Q: What does rVV10 give for Ti₃S₃Se₂Te (R3) (+3.6% uniaxial strain along [0001], other dimensions held) (remark: without LO-TO splitting)?
A: The highest optical phonon frequency at Γ is 338 1/cm.

Task: estimate the r2SCAN+D3(BJ) result for AgCuHgSnS4 (I-4) (+1.5% biaxial strain in the (100) plane).
Answer: strain energy 1.590 meV/atom and avg. in-plane stress (+ = tension) 0.748 GPa

Task: estimate the r2SCAN result for MgHfAu₂ (Fm3̄m).
Answer: density of states N(E) averaged over approximately E_F ± 0.2 eV 0.466 states/eV per atom and average band velocity magnitude at E_F 6.983 10⁵ m/s

Q: What does PET-MAD-S 1.6 (machine-learned potential) give for CaIr2As2 (I4/mmm)?
A: The lowest optical phonon frequency at Γ (imaginary shown as negative) is 98.17 1/cm.